DFT results

* C14 Zn2Mg: PBEsol density 5.41 g/cm^3, Fermi-level density of states 0.24 per eV per atom [measured: Zn2Mg (η', distorted Ni2In (B8_2) type, P21/m): density 4.34 g/cm³ (density from lattice constants, precipitate in Al-Zn-Mg alloy, electron diffraction)]
* Y5Si3 in I4/mcm: PBEsol density 4.70 g/cm^3, energy above the convex hull of competing phases 40 meV atom⁻¹, Fermi-level density of states 1.28 per eV per atom [measured: Y5Si3 (P63/mcm): density 4.56 g/cm³ (X-ray)]